Calculated properties

GaN, As_N, charge +1, spin 1/2, about C1 symmetry, nucleus: Ga with 3 N at 1.91 to 1.93 Å and 1 As at 2.31 Å, 2.31 Å from the atom with the most spin
functional: r²SCAN on HSE06 geometries
remark: the isotropic part lacks core polarization; in a test radical the isotropic part was over 25% off the all-electron value
isotropic ⁶⁹Ga hyperfine coupling a: -58.0 MHz
axial ⁶⁹Ga hyperfine coupling b (A∥ = a + 2b): 11.7 MHz